When tetragonal LaMnGa (P4/nmm, no. 129) is calculated with SevenNet-0 (machine-learned potential) (remark: not the ground state), the bulk modulus is 45 GPa.
We ran HSE06 on orthorhombic Ti₄Mo₃Rh (Pmmm, no. 47) (remark: doubtful: it includes the strain energy of another functional's geometry) and found that its energy of formation is -0.28 eV/atom.
When rhombohedral AgRhS₂ (R3m, no. 160) is calculated with SOGGA, the longitudinal speed of sound in a polycrystal is 4.843 km/s, the transverse speed of sound in a polycrystal is 2.203 km/s and the elastic Debye temperature is 285.8 K.
When orthorhombic ScInN₂ (Pmmn, no. 59) (pressurized to 2 GPa) is calculated with PBEsol, the volume is 11.8 Å³/atom.
We ran PBEsol on tetragonal AuPt₂Sn (P4/mmm, no. 123) and found that its bulk modulus is 197 GPa.
When monoclinic Li₂CuGaF₆ (C2/m, no. 12) is calculated with PBEsol, the volume is 11.5 Å³/atom.
When orthorhombic K₂NaLiZn₂Te₄ (C222, no. 21) is calculated with r²SCAN+D3(BJ)-ATM, the energy of formation is -0.94 eV/atom.
We ran LDA on Ti3Ir2NiAl3 (P-62m) (+3% biaxial strain in the (0001) plane) and found that its volume is 14.7 Å³/atom.